Calculated properties

bare monoclinic ZrO2(-111), surface Zr atom (bonded to 6 O, and to O of the adsorbate; 1.4 Å below the adsorbate-free surface's top heavy atom; one of 2 alike) beside reacted EtCOOH (split into C3H5O2 (on Zr) and H (on O)), coverage 0.75 per nm² by HSE06 ΔSCF on r2SCAN+rVV10 geometries (remark: its lab check passed, but had no case like this; other products may be lower; less sure for a transition metal in a compound) → Zr 3d5/2 CLS relative to the substrate component -0.01 eV
Si(100)-(2×1), with one F on each dimer atom, Zr atom (bonded to 4 N, and to F of the surface) of intact adsorbed Zr(NMe2)4, coverage 0.85 per nm² by HSE06 ΔSCF on r2SCAN+rVV10 geometries (remark: not checked against measurements; at best metastable, as a reacted form is lower; less sure for a transition metal in a compound) → Zr 3d5/2 binding energy shift referenced to Zr bonded to 4 N in gas-phase tetrakis(dimethylamido)zirconium 1.22 eV
SiO2(101) (α-cristobalite, single SiOH: 4.9 nm⁻²), Zr atom (in C6H17N3Zr; bonded to 3 N and C, and to 2 O of the surface) of the adsorbed product of the step O-Zr(NMe2)3* + O → O-Zr(NMe2)2(NMeCH2)* + OH (earlier: Zr(NMe2)4 binds at O-H and loses NMe2 as HNMe2), surface concentration Γ = 0.61 nm⁻² by PBEsol ΔSCF on r2SCAN+rVV10 geometries (remark: not checked against measurements; the product may have lower forms; less sure for a transition metal in a compound) → Zr 3d5/2 binding energy shift referenced to Zr bonded to 4 N in gas-phase tetrakis(dimethylamido)zirconium 0.72 eV